DFT results

Within r2SCAN on HSE06 geometries, Ir in an interstitial position (Ir(i)) in GaN (gallium mononitride) (charge +2, spin 1/2, about Cs symmetry, nucleus: N with 4 Ga at 1.89 to 1.95 Å, 4.05 Å from the atom with the most spin) (remark: this charge is never the stable one) is found to have a ¹⁴N quadrupole coupling constant e²qQ/h of 0.57 MHz and an atomic spin population (Voronoi partitioning) of 0.047 electrons. Within r2SCAN on HSE06 geometries, Ca on Al's site next to Si on Al's site in wurtzite AlN in P63mc (charge +1, spin 1/2, about C1 symmetry, nucleus: N with 3 Al at 1.90 to 1.94 Å and 1 Ca at 2.22 Å, with the most spin) is found to have a ¹⁴N quadrupole coupling constant e²qQ/h of 4.58 MHz and an atomic spin population (Voronoi partitioning) of 0.691 electrons. Within r2SCAN on HSE06 geometries, a B–Mg defect pair (B(N)–Mg(B)) in h-boron nitride in No. 194 (at the measured lattice, charge 0, spin 1/2, about C1 symmetry, nucleus: N with 3 B at 1.45 Å, 3.09 Å from the atom with the most spin) is found to have a ¹⁴N quadrupole coupling constant e²qQ/h of -0.03 MHz and an atomic spin population (Voronoi partitioning) of 0.022 electrons.